Measurements on SiO2 (phase not stated) find a band gap of 9.0 eV (indirect). At the DFT-HSE06 level, SiO2 [Ibam, #72] shows a calculated largest gap near E_F of 7.621 eV and a calculated energy gap between occupied and unoccupied states of 7.621 eV.
According to TPSSh, a neutral Al-on-In antisite (site 3 of 5) in In5Al3As4Sb4 [R3m, #160] (64-atom cell) has a calculated energy gap between occupied and unoccupied states of 0.117 eV.
According to MACE-MPA-0 (machine-learned potential), In substituting for Si in Sc3Zn4Si2 [P31m, #157] (1 in 6) has a substitution energy E_sub of 1.2 eV.
According to PBEsol+DMFT, a neutral Cu vacancy in CuS2 [R-3m] (24-atom cell) has a largest screened d-shell local moment in the paramagnetic phase of 0.020 Bohr magnetons and a largest instantaneous d-electron local moment of 0.493 Bohr magnetons.
At the r²SCAN+SOC level, Hf substituting for Zr (14-fold site) in Zr6RuBi2 [P31m, #157] (1 in 18) shows a D(E) averaged from about 0.4 eV below to about 0.4 eV above E_F of 0.849 states/eV per atom.
At the rev-vdW-DF2 level, Nb3Mn5Co3Al [P3m1, #156] shows a D(E) averaged from about 0.4 eV below to about 0.4 eV above E_F of 1.216 states/eV per atom.
According to PET-OMat-S (machine-learned potential), Pt8PdAl2 [C2/m, #12] has a cell volume per atom of 15 A^3/atom.
At the PBEsol+DMFT level, Sc2Co3RhSn2 [Fmmm, #69] shows a largest screened d-shell local moment in the paramagnetic phase of 0.394 Bohr magnetons and a largest instantaneous d-electron local moment of 1.426 Bohr magnetons.
At the DFT-r2SCAN level, a (10-10) slab of Sr2Pt3Zn6 (about 13 Å thick (on the ordered crystal's own axes), with Au for the outermost Pt) shows a D(E) averaged from about 0.2 eV below to about 0.2 eV above E_F of 0.398 states/eV per atom.
According to DFT-PBEsol, a neutral Sc-on-Al antisite (site 2 of 2) in Sc2InAl3N6 [P-3m1, #164] (48-atom cell, from the pure elements) has an E_form of -1.1 eV.
At the optB88-vdW level, a neutral vacant S site (site 5 of 6) in Sn4S6SeTe [P3m1, #156] (36-atom cell) shows a D(E) averaged from about 0.4 eV below to about 0.4 eV above E_F of 0.162 states/eV per atom.
According to DFT-PBEsol, Ga substituting for In in Ag3In [I4/mmm, #139] (20% Ga) (remark: doubtful: the k-mesh, or the interpolation on it, may be too coarse) has a D(E) averaged from about 0.4 eV below to about 0.4 eV above E_F of 0.281 states/eV per atom.
According to BEEF-vdW, a (10-10) slab of RbVBr3 (about 13 Å thick, with Cs for the outermost Rb) has an ionization energy of 2.9 eV.
At the DFT-r2SCAN level, a neutral vacant Te site (site 2 of 4) in Cd4ZnSTe4 [Cm, #8] (30-atom cell) shows a calculated largest gap near E_F of 1.434 eV and a calculated energy gap between occupied and unoccupied states of 1.434 eV.
At the DFT-HSE06 level, a neutral vacant Ca site in Ca2AgIn8 [P4/mmm, #123] (33-atom cell) shows a D(E) averaged from about 0.4 eV below to about 0.4 eV above E_F of 0.376 states/eV per atom.
At the DFT-PBEsol level, Ag substituting for Sn in rutile SnO2 [P42/mnm, #136] (1 in 8) shows a calculated energy gap between occupied and unoccupied states of 0.000 eV.
At the SevenNet-l3i5 (machine-learned potential) level, Sc4Nb4Bi3As [Amm2] shows an E_f of -0.4 eV/atom.
At the DFT-HSE06 level, TiHf2NbO8 [Pmm2, #25] shows a D(E) averaged from about 0.4 eV below to about 0.4 eV above E_F of 0.098 states/eV per atom.
According to DFT-r2SCAN, a neutral vacant Mg site in MgGa3 [I4/mmm, #139] (36-atom cell) has an average outward displacement of the defect's nearest neighbors of -0.117 Å and a maximum displacement of a host atom from its unrelaxed position of 0.220 Å.
At the DFT (LDA) level, K2CaBr4 [C2/m, #12] shows an electron effective mass of 0.73 m_e.
At the DFT (LDA) level, Ti5B3Si2 [C2/m] shows a calculated band gap of 0.0 eV.
According to DFT-r2SCAN, PdZnIn4 [P4/mmm, #123] has an E_f of -0.3 eV/atom.
According to DFT-HSE06, a neutral S-on-Se antisite (site 2 of 2) in Hg4S3Se [P3m1, #156] (48-atom cell, from the pure elements) (remark: doubtful: it includes the strain energy of another functional's geometry) has an E_form of 0.0 eV.
According to DFT-r2SCAN, the (100) surface of Ag5SF4 [I4/m, #87] (7.8 Å film) has a D(E) averaged from about 0.2 eV below to about 0.2 eV above E_F of 0.396 states/eV per atom.
According to DFT-r2SCAN, neutral C in an interstitial position in Cu7BiO12 [Im-3, #204] (40-atom cell, from the pure elements) has an E_form of -0.7 eV.
At the DFT-PBEsol level, the (0001) surface of Mg3YZn3 [P63/m, #176] (6.8 Å film) shows a surface energy γ of 1.0 J/m2.
At the DFT-r2SCAN level, Mo substituting for Nb in Rb2NbSeCl5 [I4mm, #107] (1 in 4) shows an a of 7.181 Å, a c-axis length of 10.12 Å, a ⟨d⟩ from the doped site to its 6 NNs of 2.410 Å and a relative change in mean atomic volume of -0.776 %.
At the HSE12 level, the (100) surface of WRu3 [I4/mmm, #139] (9.5 Å film) shows a calculated band gap of 0.0 eV.
According to rev-vdW-DF2, Ti2F3I3 [Amm2, #38] has a cell volume per atom of 27 A^3/atom.
According to r²SCAN+rVV10, LaCoPb2Si [Fmm2] has a cell volume per atom of 23 A^3/atom.
At the DFT-r2SCAN level, a neutral As-on-P antisite (site 1 of 2) in In4Ga3P2As5 [R3m, #160] (42-atom cell, from the pure elements) shows an E_form of -0.1 eV.
According to DFT-PBEsol, SiGeO4 [C2, #5] (remark: doubtful) has a directional harmonic mean hole mass ⟨1/m_h*⟩⁻¹ of 3.865 m_e.